| compound | space group | method | result |
|---|---|---|---|
| Pt2Ni5 intermetallic | C2/m, #12 | HSE | calculated bandgap 0.00 eV |
| magnesium silver indium selenide Mg2AgInSe4 | I-42m, #121 | GGA-PBEsol | cell volume per atom 26.7 A^3/atom |